Calculated properties

Br2KO4Sb3 (Amm2, no. 38) was studied in DFT (r2SCAN), where its ΔHf equals -1.4 eV atom⁻¹.

Within DFT (r2SCAN), zircon-type AsO4Tb is found to have a ΔHf of -2.6 eV atom⁻¹.

Na2SSe2Ti (Pmmn, no. 59) was studied in r2SCAN+rVV10, where its ΔHf equals -1.4 eV atom⁻¹.

O11P2SiSn2Tl4 (P21, no. 4) was studied in r2SCAN+rVV10, where its ΔHf equals -1.9 eV atom⁻¹.

Within DFT (r2SCAN), cubic CdO2 (Pa-3, no. 205) is found to have a ΔHf of -0.7 eV atom⁻¹.

ordered Mg0.2Hg0.4Cd0.4Te (I-4m2, no. 119) was studied in DFT (r2SCAN), where its ΔHf equals -0.5 eV atom⁻¹.

CO4Sn (Amm2, no. 38) was studied in r2SCAN+rVV10, where its ΔHf equals -1.3 eV atom⁻¹.

intermetallic LiMg3In2 (P-62m, no. 189) was studied in DFT (r2SCAN), where its ΔHf equals -0.1 eV atom⁻¹.